Computed values

formula  system  method  remark  result
gaseous TiCl  name: titanium monochloride  ωB97M-V//ωB97X-D3(BJ)  -  Ti 4s contribution to the orbital occupied by the extra electron at the optimized anion geometry 80 %; Ti 3d contribution to the orbital occupied by the extra electron at the optimized anion geometry 4 %; contribution from outside the free atoms' occupied shells to the extra electron's orbital in the optimised anion 13 %; r.m.s. radius of the attached electron's orbital in the geometry-optimised anion 2.5 Å
gaseous TiF2(NH3)  name: amminedifluorotitanium  ωB97M-V//ωB97X-D3(BJ)  spin-contaminated  Ti 4s contribution to the orbital occupied by the extra electron at the optimized anion geometry 20 %; H 1s contribution to the orbital occupied by the extra electron at the optimized anion geometry 12 %; N 2s contribution to the orbital occupied by the extra electron at the optimized anion geometry 7 %; contribution from outside the free atoms' occupied shells to the extra electron's orbital in the optimised anion 59 %; r.m.s. radius of the attached electron's orbital in the geometry-optimised anion 3.9 Å
gaseous Ti(NH2)2  name: diamidotitanium  ωB97M-V//ωB97X-D3(BJ)  -  Ti 4s contribution to the orbital occupied by the extra electron at the optimized anion geometry 56 %; Ti 3d contribution to the orbital occupied by the extra electron at the optimized anion geometry 19 %; contribution from outside the free atoms' occupied shells to the extra electron's orbital in the optimised anion 21 %; r.m.s. radius of the attached electron's orbital in the geometry-optimised anion 2.8 Å
gaseous Ti(O)H  name: hydridooxotitanium  ωB97M-V//ωB97X-D3(BJ)  -  Ti 4s contribution to the orbital occupied by the extra electron at the optimized anion geometry 49 %; Ti 3d contribution to the orbital occupied by the extra electron at the optimized anion geometry 16 %; H 1s contribution to the orbital occupied by the extra electron at the optimized anion geometry 5 %; contribution from outside the free atoms' occupied shells to the extra electron's orbital in the optimised anion 27 %; r.m.s. radius of the attached electron's orbital in the geometry-optimised anion 2.3 Å